{"formula": "Y5Tc2O12", "sg": "C2/m, No. 12", "xc": "r²SCAN", "mean electron effective mass [m_e]": 21.00}